- cubic magnesium hexafluorozirconate: GGA-PBEsol cell volume per atom 15.9 Å3/atom
- Z phase (TaCrN): GGA-PBEsol cell volume per atom 10.9 Å3/atom
- silver aluminium sulfide in No. 156: MACE-MPA-0+D3(BJ) (machine-learned potential) (remark: without LO-TO splitting) highest Γ-point phonon frequency 410 1/cm
- Pd2Zn3 in R-3m: vdW-DF-C09 D(E) averaged from about 0.2 eV below to about 0.2 eV above E$_{F}$ 0.210 states/eV per atom
- ordered HgS$_{0.2}$Se$_{0.2}$Te$_{0.6}$ in No. 160: PET-MAD-S 1.6 (machine-learned potential) lowest zone-centre optic mode frequency (negative when imaginary) 12.52 1/cm
- Ge4STe3 in C2/m: GGA-PBEsol E$_{form}$ -0.11 eV atom⁻¹
- Y$_{2}$AsBi in No. 129: LDA (remark: doubtful: it includes the strain energy of another functional's geometry) E$_{form}$ -0.80 eV atom⁻¹
- Ga3NSb2 in Pmm2, on the lattice of Ga3NAs2: LAK D(E) averaged from about 0.4 eV below to about 0.4 eV above E$_{F}$ 0.139 states/eV per atom
- ordered Ba$_{0.8}$Ca$_{0.2}$Te in No. 139: LMBJ calculated smallest direct gap 2.229 eV
- YZn$_{2}$Al$_{2}$ in No. 139: GGA-PBEsol E$_{form}$ -0.43 eV atom⁻¹
- Na$_{6}$H$_{4}$IBr in No. 12: r²SCAN density ρ 2.419 g/cm³, mean nearest-neighbor separation 2.585 Å, a-axis length 19.68 Å, length of lattice vector b 3.859 Å, c 6.698 Å, angle β between the conventional lattice vectors a and c 109.7 deg
- InTeS in No. 63, external pressure of 1.5 GPa: PBEsol+D3(BJ)+SOC D(E) averaged from about 0.2 eV below to about 0.2 eV above E$_{F}$ 0.252 states/eV per atom
- CuAl$_{5}$ in No. 2: GGA-PBEsol D(E) averaged from about 0.2 eV below to about 0.2 eV above E$_{F}$ 0.346 states/eV per atom, direction-averaged ω$_{p}$ 8.996 eV, orientationally averaged ρλ figure of merit 7.462 10⁻¹⁶ Ω m²
- LuSF in No. 129: r2SCAN+D3(BJ)-ATM+SOC calculated VBM–CBM gap 1.69 eV
- CdLaPt$_{2}$Al$_{2}$ in No. 164: SevenNet-l3i5 (machine-learned potential) polycrystalline shear modulus in the Voigt-Reuss-Hill approximation 23.91 GPa, Hill-averaged Young's modulus 66.45 GPa, C11 161.4 GPa, C12 110.9 GPa, C13 73.42 GPa, C33 107.1 GPa
- HfAgZn in No. 187: GGA-PBEsol D(E) averaged from about 0.2 eV below to about 0.2 eV above E$_{F}$ 0.526 states/eV per atom, average Fermi velocity 5.026 10⁵ m/s, direction-averaged ω$_{p}$ 5.030 eV, intraband plasma frequency ω$_{p}$ (E ∥ ab) 3.428 eV, ω$_{p}$ ∥ c 7.239 eV, orientationally averaged ρλ figure of merit 11.38 10⁻¹⁶ Ω m²